## Au-Ag compound Au<sub>3</sub>Ag<sub>4</sub> in C2/m, no. 12, (100) face, film 12.3 angstroms in thickness
DFT-r2SCAN results
mean nearest-neighbour distance: 2.783 Å
height difference between the highest and lowest nuclei in the film: 11.58 Å
shortest interatomic distance d<sub>min</sub>: 2.757 Å

## potassium gold sulfide (KAuS<sub>3</sub>) in C2/c, no. 15, (001) face, film 3.4 angstroms in thickness
DFT-HSE06 results
mean nearest-neighbour distance: 2.358 Å
height difference between the highest and lowest nuclei in the film: 2.286 Å
shortest interatomic distance d<sub>min</sub>: 2.074 Å

## (110)-oriented cadmium silicon phosphide chalcopyrite surface, film 14.0 angstroms in thickness
DFT-HSE06 results
mean nearest-neighbour distance: 2.306 Å
height difference between the highest and lowest nuclei in the film: 13.05 Å
shortest interatomic distance d<sub>min</sub>: 2.129 Å

## (100)-oriented YLaSbO<sub>2</sub> surface in I4mm, no. 107, film 5.9 angstroms in thickness
DFT-r2SCAN results
mean nearest-neighbour distance: 2.367 Å
height difference between the highest and lowest nuclei in the film: 4.092 Å
shortest interatomic distance d<sub>min</sub>: 2.109 Å

## RbCaCl3 in P4/mbm, (100) surface, 3.7 Å film
DFT-HSE06 results
mean nearest-neighbour distance: 2.761 Å
height difference between the highest and lowest nuclei in the film: 2.351 Å
shortest interatomic distance d<sub>min</sub>: 2.586 Å

## vanadium molybdenum tantalum oxide (VMoTaO<sub>6</sub>) in P-42<sub>1</sub>m, no. 113, (100) face, film 7.1 angstroms in thickness
DFT-r2SCAN results
mean nearest-neighbour distance: 1.869 Å
height difference between the highest and lowest nuclei in the film: 7.329 Å
shortest interatomic distance d<sub>min</sub>: 1.786 Å

## Ba-Cu-Ga compound BaCu<sub>2</sub>Ga<sub>5</sub> in Immm, no. 71, (010) face, film 10.6 angstroms in thickness
DFT-r2SCAN results
mean nearest-neighbour distance: 2.558 Å
height difference between the highest and lowest nuclei in the film: 9.559 Å
shortest interatomic distance d<sub>min</sub>: 2.323 Å

## La-Cu-Zn compound La<sub>4</sub>CuZn in P4/mmm, no. 123, (110) face, film 7.9 angstroms in thickness
DFT-r2SCAN results
mean nearest-neighbour distance: 3.075 Å
height difference between the highest and lowest nuclei in the film: 5.283 Å
shortest interatomic distance d<sub>min</sub>: 3.002 Å

## (010)-oriented Zn<sub>2</sub>Ag<sub>2</sub>TeO<sub>6</sub> surface in C2/m, no. 12, film 13.8 angstroms in thickness
DFT-HSE06 results
mean nearest-neighbour distance: 1.996 Å
height difference between the highest and lowest nuclei in the film: 12.12 Å
shortest interatomic distance d<sub>min</sub>: 1.896 Å

## ruthenium arsenide (RuAs<sub>3</sub>) in P-1, no. 2, (001) face, film 3.9 angstroms in thickness
DFT-r2SCAN results
mean nearest-neighbour distance: 2.395 Å
height difference between the highest and lowest nuclei in the film: 3.251 Å
shortest interatomic distance d<sub>min</sub>: 2.311 Å

## MoNiCu in P-6m2, (11-20) surface, 10.2 Å film
DFT-r2SCAN results
mean nearest-neighbour distance: 2.423 Å
height difference between the highest and lowest nuclei in the film: 8.495 Å
shortest interatomic distance d<sub>min</sub>: 2.339 Å

## Sc-Fe-Al compound ScFeAl<sub>2</sub> in P4/mmm, no. 123, (110) face, film 8.3 angstroms in thickness
DFT-r2SCAN results
mean nearest-neighbour distance: 2.616 Å
height difference between the highest and lowest nuclei in the film: 6.982 Å
shortest interatomic distance d<sub>min</sub>: 2.488 Å